Calculated properties

CaZn3S4 (calcium zinc sulfide) (Pmn2_1, #31) was studied in DFT-r2SCAN, where its E_f equals -1.31 eV/atom.